Calculated properties

Calculations on an In atom (bonded to 5 O at 2.08 to 2.21 Å) in a-InGaZnO4 (cooling rate 3 K/ps) (defect-free, quenched sample 7) with r2SCAN meta-GGA (remark: such values missed their lab check, which had only other elements; a learned potential made the glass) yield a ¹¹⁵In NMR quadrupolar coupling parameter C_Q of -140 MHz and an EFG asymmetry parameter η of 0.71.